Crystal & System & Theory & Remark & Result \\
\hline
CO* → C* + O* on Br-precovered Mo(110) (6.2 Br atoms/nm²) & supercell area of 1.12 nm² & harmonic transition-state theory on optB88-vdW//rev-vdW-DF2 & the same calculation in rev-vdW-DF2 missed its lab check on clean surfaces' barriers; the barrier may be too high, as the path starts above the reactants' lowest state & log10 of the forward rate constant in s⁻¹ (200 °C) 0.2; log10 of the forward rate constant in s⁻¹ (300 °C) 2.2; log10 of the forward rate constant in s⁻¹ (400 °C) 3.7; log10 of the backward rate constant in s⁻¹ (300 °C, per site at unit coverages) -9.2 \\
reaction Ir(EtCp)(CO)2* + H* → Ir(CO)2* + EtCpH* on Ir(111) & EtCpH: 1-ethylcyclopentadiene & harmonic transition-state theory on rev-vdW-DF2 & this method missed its lab check on barriers; an adsorbate's ring lies on the surface, and has nearly left its metal; the saddle is only one stage's, and another may be higher; DFT didn't follow the whole path & log10 of the forward rate constant in s⁻¹ (200 °C, per site at unit coverages) -3.7; log10 of the forward rate constant in s⁻¹ (300 °C, per site at unit coverages) -0.9; log10 of the forward rate constant in s⁻¹ (400 °C, per site at unit coverages) 1.0 \\
reaction Rh(acac)(cod)* → Rh(CH3C(O)CHC(CH2)O)(cod)* + H* on Rh(211) & acac: acetylacetonate, cod: 1,5-cyclooctadiene & harmonic transition-state theory on r²SCAN+rVV10//rev-vdW-DF2 & the same calculation in rev-vdW-DF2 missed its lab check on barriers; the slab's lower magnetic state isn't used & log10 of the forward rate constant in s⁻¹ (200 °C) 9.8; log10 of the forward rate constant in s⁻¹ (300 °C) 10.3; log10 of the forward rate constant in s⁻¹ (400 °C) 10.7; log10 of the backward rate constant in s⁻¹ (300 °C, per site at unit coverages) 4.5 \\
bond scission in Co(CO)3(NO)* to give Co(CO)3* and NO* on Si-terminated CoSi2(111) with a pre-existing Co adlayer of 5.4 atoms per nm² & supercell area of 1.12 nm² & harmonic transition-state theory on optB88-vdW//rev-vdW-DF2 & the same calculation in rev-vdW-DF2 missed its lab check on clean surfaces' barriers; an adsorbed state may be short-lived; it may split as it lands; may be too fast, as any rise to the separated fragments isn't counted & log10 of the forward rate constant in s⁻¹ (200 °C) 5.2; log10 of the forward rate constant in s⁻¹ (300 °C) 6.7; log10 of the forward rate constant in s⁻¹ (400 °C) 7.7 \\
CH3CH2CH2CH* → CH3CH2CH2C* + H* on Al/Cu-terminated θ-CuAl2(101) & - & harmonic transition-state theory on optB88-vdW//rev-vdW-DF2 & the same calculation in rev-vdW-DF2 missed its lab check on barriers & log10 of the forward rate constant in s⁻¹ (200 °C) 1.4; log10 of the forward rate constant in s⁻¹ (300 °C) 3.5; log10 of the forward rate constant in s⁻¹ (400 °C) 4.9; log10 of the backward rate constant in s⁻¹ (300 °C, per site at unit coverages) 6.2 \\
reaction Ru(CH2CHCH2)2(cod)* → Ru(cyclo[CCH2CH2CHCHCH2CH2CH])(CH2CHCH2)2* + H* on Ru(0001) precovered with 10.1 H per nm² & 1.59 nm² cell, cod: 1,5-cyclooctadiene & harmonic transition-state theory on optB88-vdW//rev-vdW-DF2 & the same calculation in rev-vdW-DF2 missed its lab check on clean surfaces' barriers; the search may have missed a lower arrangement of the layer; may be too fast, as any rise to the separated fragments isn't counted & log10 of the forward rate constant in s⁻¹ (200 °C) 0.4; log10 of the forward rate constant in s⁻¹ (300 °C) 2.5; log10 of the forward rate constant in s⁻¹ (400 °C) 4.0 \\
H transfer from adsorbed Ni(CH2CHCH2)2 to the Ni/Si-terminated NiSi(010) surface (unit cell with b < a < c) to give Ni(CH2CHCH2)(CH2CHCH)* and H* & - & harmonic transition-state theory on rev-vdW-DF2 & this method missed its lab check on barriers & log10 of the forward rate constant in s⁻¹ (200 °C) 3.7; log10 of the forward rate constant in s⁻¹ (300 °C) 5.4; log10 of the forward rate constant in s⁻¹ (400 °C) 6.7; log10 of the backward rate constant in s⁻¹ (300 °C, per site at unit coverages) 3.9; log10 of the reaction probability per collision from the gas (300 °C) 0.0 \\
scission of a ring bond in cyclo[CH(O)CHCHCHCH]*, yielding CHCHCHCHCHO*, on Pt(111) & - & harmonic transition-state theory on RPBE//rev-vdW-DF2 & - & log10 of the forward rate constant in s⁻¹ (200 °C) 5.0; log10 of the forward rate constant in s⁻¹ (300 °C) 6.5; log10 of the forward rate constant in s⁻¹ (400 °C) 7.6; log10 of the backward rate constant in s⁻¹ (300 °C) 1.6 \\